DFT results

We ran vdW-DF2 on WF6 adsorbed on a bare TaC(100) slab (coverage 0.78 per nm², intact) and found that its d_min(W_ads-C_surf) is 2.09 Å.
When Ge–Si bond cleavage in GeH(SiH3)(OH)-SiH3 (SiGe cluster model) by OH⁻ and N(CH3)4⁺ in aqueous solution (3 further explicit waters, etchant at 1 mol/L, its parts already together, an alternative to the lowest path found, associative path) is calculated with ωB97M-V/C-PCM//B3LYP-D4 (remark: this method missed its lab check; the vibrations don't confirm a saddle; ωB97M-V's barriers for Ge and SiGe are far above those from measured etch rates), the Gibbs energy of activation at 25 °C taken as the largest increase from the reactants or any preceding minimum is 78.6 kJ/mol.
When a Si atom (bonded to 2 H and 2 Cl) of intact adsorbed SiH2Cl2 on bare (10-10) β-Si3N4 (coverage 0.76 per nm²) is calculated with PBEsol ΔSCF on r2SCAN+rVV10 geometries (remark: not checked against measurements; at best metastable, as a reacted form is lower), the EB(Si 2p3/2) − EB(Si 2p3/2, Si bonded to 2 H and 2 Cl in SiH2Cl2 gas) is -0.50 eV.
When polar orthorhombic (Pca21) HfO2 with Ti on 12.5% of the cation sites (clamped to the polar phase's (001) plane at +2% biaxial strain, in its own lowest orientation, one quasi-random Hf28Ti4O64 cell) is calculated with GGA-PBEsol (remark: not checked against measurements), the energy referenced to the polar Pca21 film is -12.4 meV per formula unit.
We ran optB88-vdW//rev-vdW-DF2 on RuCl2(CO)3* → RuCl2(CO)2* + CO* on Al/Ru-terminated RuAl(110) (remark: this method puts whole depositions too far uphill) and found that its ΔrE for separately adsorbed species is -0.76 eV.
We ran RPBE//rev-vdW-DF2 on the surface reaction CH3CH_ads → CH3C_ads + H_ads on C54-type TiSi2(131) terminated by both Si and Ti atoms (axis convention a < b < c) and found that its Ea from the adsorbed reactant is 0.84 eV.
When the C_O defect in ZrSiO4 (space group I4_1/amd, no. 141) is calculated with DD-RSH-CAM (remark: an unsure finite-size correction), the transition level ε(6+/4+) measured from the VBM is 2.60 eV and the transition level ε(6+/4+) measured down from the CBM is 5.40 eV.
We ran r2SCAN+rVV10 on the etch step (*C)2(*CH)CH + I(g) → (*C)2(*CH)C• + HI(g) (I• taking H) on diamond(100)(2×1) with each dimer atom capped by one H (1.01 nm² cell) (remark: the gas has taken charge in one state, which semilocal DFT tends to put too low; without the halogen atom's spin-orbit coupling) and found that its zero-point vibrational energy correction to the adsorption energy before reaction is -0.02 eV.